Calculated properties

LiSrIrH6 (F-43m, no. 216) was studied in r2SCAN meta-GGA, where its average partial charge on lithium by Bader partitioning equals 0.92 e, its average partial charge on strontium by Bader partitioning equals 1.53 e, its average partial charge on iridium by Bader partitioning equals -0.08 e and its average partial charge on hydrogen by Bader partitioning equals -0.39 e.
Sr3Zn2Ga9 (Immm, no. 71) was studied in r2SCAN meta-GGA, where its average partial charge on strontium by Bader partitioning equals 1.31 e, its average partial charge on zinc by Bader partitioning equals -0.13 e and its average partial charge on gallium by Bader partitioning equals -0.41 e.
Li2BaSi (Pmmn) was studied in r2SCAN meta-GGA, where its average partial charge on lithium by Bader partitioning equals 0.84 e, its average partial charge on barium by Bader partitioning equals 1.12 e and its average partial charge on silicon by Bader partitioning equals -2.80 e.
Within r2SCAN meta-GGA, MgIn2 (Immm) is found to have an average partial charge on magnesium by Bader partitioning of 1.38 e and an average partial charge on indium by Bader partitioning of -0.69 e.